Computed values

* SnGeSi4 (P-3m1): vdW-DF3-opt1 near-Fermi-level density of states (DOS, window half-width ≈ 0.4 eV) 0.119 states/eV per atom